{"compound": "solid Os(C10H14)(acac)2 (C10H14 has SMILES CC1=CCC2C=CCC1C2)", "system": "molecular solid, P21/c, 4 f.u. per primitive cell, assumed isostructural with the ruthenium analogue", "method": "r²SCAN+rVV10//rev-vdW-DF2", "remark": "the same calculation in rev-vdW-DF2 missed its lab check on differences between like compounds", "sublimation energy at 0 K without ZPE [kJ mol⁻¹]": 140.2, "estimated sublimation enthalpy ΔH_sub at 298 K (static ΔE_sub − 2RT) [kJ mol⁻¹]": 135.2}
{"compound": "sublimation 1/2 Mg2(hmds)2(C4H9)2(s) → MgC10H27NSi2(g) (C4H9 has SMILES [CH2-]CCC)", "system": "molecular crystal, space group C2/c, Z = 2 in the primitive cell", "method": "r²SCAN-D4//rev-vdW-DF2", "remark": "the same calculation in rev-vdW-DF2 missed its lab check on differences between like compounds", "sublimation energy at 0 K without ZPE [kJ mol⁻¹]": 170.2, "estimated sublimation enthalpy ΔH_sub at 298 K (static ΔE_sub − 2RT) [kJ mol⁻¹]": 165.2}
{"compound": "the sublimation 1/2 In2(C5H9O2)2(C4H9)4(s) → InC13H27O2(g) (C5H9O2 has SMILES [O-]CC1CCCO1, C4H9 has SMILES [CH2-]C(C)C)", "system": "molecular crystal, space group P-1, 1 formula unit per primitive cell, hypothetical packing copied from the Al analogue", "method": "rev-vdW-DF2", "remark": "this method missed its lab check on differences between like compounds; this functional's sublimation energies depend on the pseudopotentials", "sublimation energy at 0 K without ZPE [kJ mol⁻¹]": 165.7, "molar sublimation enthalpy Δ_subH_m(298 K) [kJ mol⁻¹]": 161.0}
{"compound": "solid Sr(diglyme)(C2H12B2N)2 (C2H12B2N has SMILES [BH3-][N+]([BH3-])(C)C)", "system": "molecular crystal, space group Pnma, 4 formula units per primitive cell, hypothetical packing copied from the Ca analogue", "method": "r²SCAN-D4//rev-vdW-DF2", "remark": "the same calculation in rev-vdW-DF2 missed its lab check on differences between like compounds", "sublimation energy at 0 K without ZPE [kJ mol⁻¹]": 128.6, "estimated sublimation enthalpy ΔH_sub at 298 K (static ΔE_sub − 2RT) [kJ mol⁻¹]": 123.6, "D4 dispersion contribution to the static sublimation energy [kJ mol⁻¹]": 68.7}
{"compound": "sublimation of 1/2 Ni2(C8H20O4Sb)4(s) to NiC16H40O8Sb2(g)", "system": "P-1 molecular crystal with 1 formula unit in the primitive unit cell", "method": "r²SCAN+rVV10//rev-vdW-DF2", "remark": "the same calculation in rev-vdW-DF2 missed its lab check on differences between like compounds", "sublimation energy at 0 K without ZPE [kJ mol⁻¹]": 232.5, "estimated sublimation enthalpy ΔH_sub at 298 K (static ΔE_sub − 2RT) [kJ mol⁻¹]": 227.5}
{"compound": "sublimation Er2(C2H12B2N)6(s) → Er2(C2H12B2N)6(g) (C2H12B2N has SMILES [BH3-][N+]([BH3-])(C)C)", "system": "molecular crystal, space group Pna21, 4 formula units per primitive cell, an ordered model of a disordered crystal", "method": "PBE0-D4//rev-vdW-DF2", "remark": "the same calculation in rev-vdW-DF2 missed its lab check on differences between like compounds", "sublimation energy at 0 K without ZPE [kJ mol⁻¹]": 168.9, "estimated sublimation enthalpy ΔH_sub at 298 K (static ΔE_sub − 2RT) [kJ mol⁻¹]": 163.9, "D4 dispersion contribution to the static sublimation energy [kJ mol⁻¹]": 173.9}
{"compound": "sublimation of 1/2 Yb2(C5H5)4(NH2)2(s) to YbC10H12N(g)", "system": "molecular crystal, space group I222", "method": "PBE0-D4//rev-vdW-DF2", "remark": "the same calculation in rev-vdW-DF2 missed its lab check on differences between like compounds", "sublimation energy at 0 K without ZPE [kJ mol⁻¹]": 202.1, "molar sublimation enthalpy Δ_subH_m(298 K) [kJ mol⁻¹]": 193.8}
{"compound": "solid Ca(C11H14F6NO3)2 (C11H14F6NO3 has SMILES CCOCCOCCN=C(C=C([O-])C(F)(F)F)C(F)(F)F)", "system": "molecular crystal, space group P21, 4 formula units per primitive cell, hypothetical packing copied from the Ba analogue", "method": "PBE0-D4//rev-vdW-DF2", "remark": "the same calculation in rev-vdW-DF2 missed its lab check on differences between like compounds", "sublimation energy at 0 K without ZPE [kJ mol⁻¹]": 109.2, "estimated sublimation enthalpy ΔH_sub at 298 K (static ΔE_sub − 2RT) [kJ mol⁻¹]": 104.3, "D4 dispersion contribution to the static sublimation energy [kJ mol⁻¹]": 148.8}
{"compound": "solid Cr(C17H23)2 (C17H23 has SMILES CC(C)(C)c1c[c-](C(C)(C)C)c2ccccc12)", "system": "molecular crystal, space group P21/c, Z = 4 in the primitive cell", "method": "rev-vdW-DF2", "remark": "this method missed its lab check on differences between like compounds; this functional's sublimation energies depend on the pseudopotentials", "sublimation energy at 0 K without ZPE [kJ mol⁻¹]": 155.6, "estimated sublimation enthalpy ΔH_sub at 298 K (static ΔE_sub − 2RT) [kJ mol⁻¹]": 150.6, "energy cost of breaking up the lattice into free molecules without geometry relaxation [kJ mol⁻¹]": 160.8, "ΔE_relax (isolated molecule, crystal geometry → optimized geometry) [kJ mol⁻¹]": -5.2}
{"compound": "solid Hg(C12H28NP2Se2)2 (C12H28NP2Se2 has SMILES CC(C)P(=[Se])(N=P([Se-])(C(C)C)C(C)C)C(C)C)", "system": "molecular crystal, space group P-1, 2 formula units per primitive cell", "method": "PBE0-D4//rev-vdW-DF2", "remark": "the same calculation in rev-vdW-DF2 missed its lab check on differences between like compounds", "sublimation energy at 0 K without ZPE [kJ mol⁻¹]": 191.6, "estimated sublimation enthalpy ΔH_sub at 298 K (static ΔE_sub − 2RT) [kJ mol⁻¹]": 186.7, "D4 dispersion contribution to the static sublimation energy [kJ mol⁻¹]": 206.7}
{"compound": "solid Co(tmeda)(C4H14NSi2)2 (C4H14NSi2 has SMILES C[SiH](C)[N-][SiH](C)C)", "system": "molecular crystal, space group P21/c, Z = 4 in the primitive cell", "method": "r²SCAN+rVV10//rev-vdW-DF2", "remark": "the same calculation in rev-vdW-DF2 missed its lab check on differences between like compounds", "sublimation energy at 0 K without ZPE [kJ mol⁻¹]": 141.1, "estimated sublimation enthalpy ΔH_sub at 298 K (static ΔE_sub − 2RT) [kJ mol⁻¹]": 136.1}